DFT results

| compound | case | method | remark | Hf 4f7/2 BE (vs. E_vac of the adsorbate-free surface, one-point calibration to experiment) [eV] |
|---|---|---|---|---|
| bare (-111) surface of monoclinic HfO2 | surface Hf atom (bonded to 6 O, and to P of the adsorbate; 1.1 Å below the adsorbate-free surface's top heavy atom) beside intact adsorbed PH3, adsorbate coverage of 0.76 per nm² | PBEsol ΔSCF on r2SCAN+rVV10 geometries | its lab check passed, but had no case like this; its calibration, in a metal, may not carry over; less sure for a transition metal in a compound | 21.43 |